Calculated properties

The (11-20) face of CrAuO2 (R-3m, no. 166) (4.6 Å thick film) was studied in PBE, where its valence band maximum below the vacuum level equals 4.45 eV.

The (11-20) face of Ga3InAs2Sb2 (P3m1, no. 156) (10.7 Å thick film) was studied in r2SCAN+D3(BJ), where its valence band maximum below the vacuum level equals 4.90 eV.

A nanosheet of Sn4S4TeSe3 was studied in LDA (remark: doubtful), where its valence band maximum below the vacuum level equals 5.56 eV.

Within PBE, the (11-20) face of ordered Cd0.5Zn0.5Te (P3m1, no. 156) (9.0 Å thick film) is found to have a valence band maximum below the vacuum level of 5.40 eV.